Simulation summary

Calculations on Sc6SbTe2 [Pnma] with r2SCAN yield a volume of 23.9 Å³/atom.
With r2SCAN, we obtain for Mg4Zn5 [I4/mmm] a colour CIELAB (L*) of 94, a colour CIELAB (a*) of -1, a colour CIELAB (b*) of 0.00 and a colour CIELAB (C*) of 1.